Computed values

half-monolayer (2×1) phase of O in triply coordinated sites on Mo(110), surface Mo atom (bonded to 2 O and 10 Mo, and to C of the adsorbate; 1.0 Å below the adsorbate-free surface's top heavy atom) beside reacted HfCp2Me2 (split into C11H13Hf (on O) and CH3 (on Mo)), adsorbed at an areal density of 0.89/nm²
functional: PBEsol ΔSCF on r²SCAN+rVV10 geometries
remark: its lab check passed, but had no case like this; other products may be lower
BE(Mo 3d5/2) relative to the Fermi edge with single-line experimental calibration: 228.31 eV
XPS chemical shift of Mo 3d5/2 from the substrate component: 0.42 eV